Calculations on H2 adsorbed on a full inhibitor layer of methanesulfonic acid (bound by MeSO3H + OH* → CH3SO3* + H2O; 0.7 per nm²) on methyl-terminated amorphous SiO2 with residual OH (2.8 Si-CH3 and 1.4 OH per nm²), a model of SiOCH (1.45 nm² cell) with transition-state theory on optB88-vdW//r2SCAN+rVV10 (remark: r2SCAN+rVV10 missed its lab check on layers' densities and losses; one patch of a glass that a learned potential made; the slab may have a lower form) yield an Arrhenius activation energy for molecular desorption (250 °C) of 0.05 eV, a log10 of the first-order rate constant for molecular desorption in s⁻¹ at 150 °C of 11.4, a log10 of the first-order rate constant for molecular desorption in s⁻¹ at 250 °C of 11.5, a log10 of the first-order rate constant for molecular desorption in s⁻¹ at 350 °C of 11.6 and a log10 of the first-order rate constant for molecular desorption in s⁻¹ at 450 °C of 11.6.